Simulation summary

We ran r2SCAN+rVV10 with HSE06 band edges on a film of Ba<sub>3</sub>P<sub>2</sub>O<sub>8</sub>(0001) [R-3m] on BaTiO<sub>3</sub>(100) [P4mm] and found that its ΔE<sub>v</sub> (Ba<sub>3</sub>P<sub>2</sub>O<sub>8</sub> relative to BaTiO<sub>3</sub>) is -0.759 eV and its ΔE<sub>c</sub> (Ba<sub>3</sub>P<sub>2</sub>O<sub>8</sub> relative to BaTiO<sub>3</sub>) is 3.01 eV.